* Si-rich hydrogenated amorphous silicon nitride (a-SiN:H, 13 at.% H, Si52N56H16 supercell), reaction Si-Si + H2O → Si-OH + H-Si of one molecule with one Si-Si bond, at one 2.26 Å bond picked for a low transition state, with the attacked Si bonded to 3 N and 1 Si, and the leaving Si to 3 N and 1 Si at angles of 96°, 109° and 122° to the bond, with the molecule beside it, before it reacts: r2SCAN+rVV10 (remark: the glass is a bond-switching model) internuclear distance r(Si–Si), attacked atom to leaving atom 2.34 Å, r(Si_attacked–O_molecule) 2.10 Å, distance between the O of the molecule and the transferred H 1.00 Å, distance between the leaving Si and the transferred H 4.75 Å
* hydrogenated amorphous silicon, with 10% H (modelled as H12Si108), reaction Si-Si + H2O → Si-OH + H-Si of one molecule with one Si-Si bond, at one 2.37 Å bond picked as typical, with the attacked Si bonded to 4 Si, and the leaving Si to 4 Si at angles of 90°, 96° and 116° to the bond, with the molecule beside it, before it reacts: r2SCAN+rVV10 (remark: a learned potential made the glass) internuclear distance r(Si–Si), attacked atom to leaving atom 2.41 Å, r(Si_attacked–O_molecule) 3.00 Å, distance between the O of the molecule and the transferred H 0.98 Å, distance between the leaving Si and the transferred H 2.42 Å